formula & case & method & remark & ¹⁷O NMR quadrupolar coupling parameter C_Q [MHz] \\
\hline
amorphous InGaZnO4 & O atom (bonded to 2 In and 2 Ga; 3.22 Å from the defect) at interstitial H (charge -1; as H on metal; nearest metals Ga at 1.6 Å, In at 2.5 Å, In at 2.8 Å, In at 3.1 Å and Ga at 3.2 Å) & HSE06 on r2SCAN geometries & such values missed their lab check; a learned potential made the glass; usually not the lowest form at this charge & 3.87 \\